{"formula": "CaAl₂Si₂", "sg": "P3̄m1", "xc": "r2SCAN", "ρ [g/cm³]": 2.37, "E_coh [eV atom⁻¹]": 4.08, "N(EF) [per eV per atom]": 0.092}
{"formula": "La₃Sb₂S", "sg": "P3̄m1", "xc": "r²SCAN+rVV10", "ρ [g/cm³]": 6.07, "energy relative to competing phases [meV/atom]": 32, "E_coh [eV atom⁻¹]": 5.34, "N(EF) [per eV per atom]": 0.35}
{"formula": "ZnAl₂", "sg": "Cmcm", "xc": "optB86b-vdW", "ρ [g/cm³]": 4.10, "energy relative to competing phases [meV/atom]": 43, "N(EF) [per eV per atom]": 0.35}
{"formula": "elpasolite Cs₂NaYF₆", "sg": "Fm3̄m", "xc": "r2SCAN", "ρ [g/cm³]": 4.44, "energy relative to competing phases [meV/atom]": -24, "E_coh [eV atom⁻¹]": 4.79}
{"formula": "Cu2MgTiO4", "sg": "P2/m", "xc": "r²SCAN+U", "ρ [g/cm³]": 4.81, "energy relative to competing phases [meV/atom]": 18}
{"formula": "MnRhZr₂Te₂", "sg": "P4̄m2", "xc": "r²SCAN+rVV10", "ρ [g/cm³]": 8.36, "energy relative to competing phases [meV/atom]": 209, "E_coh [eV atom⁻¹]": 5.06}
{"formula": "ThNi₂Si₂", "sg": "P4/nmm", "xc": "r2SCAN", "ρ [g/cm³]": 8.63, "energy relative to competing phases [meV/atom]": -75, "E_coh [eV atom⁻¹]": 5.79, "N(EF) [per eV per atom]": 0.37, "observed": "ThNi2Si2 (ThCr2Si2 type, I4/mmm): density = 8.49 g/cm³ (X-ray density, X-ray diffraction)"}
{"formula": "ZnGa₅Al₆Nb₃O₂₄", "sg": "Cm", "xc": "r2SCAN", "ρ [g/cm³]": 4.84, "energy relative to competing phases [meV/atom]": 44, "E_coh [eV atom⁻¹]": 5.89}